Calculated properties

MgPd2Sb (space group P4/mmm) | r2SCAN meta-GGA | plasma frequency 6.98 eV | rms Fermi velocity 9.82 ×10⁵ m/s | resistivity times mean free path 10.3 ×10⁻¹⁶ Ω m² | lowest plasma frequency 6.28 eV | highest plasma frequency 8.19 eV | resistivity times mean free path along best axis 7.92 ×10⁻¹⁶ Ω m²